Calculated properties

clean (111) surface of copper in comparison with amorphous HfO2 bearing 6.7 OH per square nanometer, initial uptake of (cyclopentadienyl)tris(dimethylamido)hafnium after the inhibitor 3-hexyne (100 Pa; a full layer wherever it stays), precursor at 10 Pa; transition-state theory on r²SCAN+rVV10 (no better than guessing on published processes) (remark: this method missed its lab check on sticking probabilities; first steps on ideal surfaces, not a film's selectivity; one patch of a glass that a learned potential made; this approach missed its lab check on selectivity; uptake on Cu(111) is rough); log10 of the uptake rate on Cu(111) over that on HfO2 (250 °C): -14.2; log10 of the uptake rate on Cu(111) over that on HfO2 (350 °C): -12.9